First-principles data

Q: What does r²SCAN give for an O atom (bonded to 2 In and 1 Ga; 2.98 Å from the defect) at an O vacancy holding one H (charge +1; as H on metal; the missing O was bonded to 2 In and 1 Ga; nearest metals Ga at 1.8 Å, In at 2.2 Å, In at 3.0 Å, Ga at 3.7 Å and Ga at 3.7 Å) in amorphous InGaZnO4 (remark: not checked against measurements; a learned potential made the glass; without the cell's charged background, about 0.2 eV higher per unit of positive charge; with the core hole its sign may differ)?
A: The initial-state O 1s binding-energy shift (relative to its element's mean in the defect-free film) is 0.18 eV and the initial-state O 1s binding-energy shift (relative to the same atom without the defect) is 0.07 eV.